First-principles data

CrIr (P4/mmm) / DFT (PBEsol) / near-Fermi-level density of states (DOS, window half-width ≈ 0.2 eV) 0.926 states/eV per atom / average electron speed at the Fermi level 4.266 10⁵ m/s